Calculated properties

Within MACE-MPA-0 (machine-learned potential), cubic InZnLaCa (F-43m) is found to have a shear modulus (Hill average) of 25.08 GPa, a Young's modulus (Hill average) of 62.89 GPa, an elastic constant C11 of 66.70 GPa, an elastic constant C12 of 30.58 GPa, an elastic constant C44 of 31.24 GPa and a Poisson's ratio (Hill average) of 0.254.
Within PBEsol, GeP2 (Pa-3) (at 4 GPa) is found to have a lowest optical phonon at the zone centre (negative if imaginary) of 86.86 cm⁻¹.
Within GFN1-xTB (tight binding), rhombohedral GaB3N3P (R3m) is found to have an elastic Debye temperature of 890.8 K.
trigonal Mo3TaTi2 (P3m1) was studied in PBEsol (remark: without LO-TO splitting), where its highest zone-center phonon equals 294 cm-1.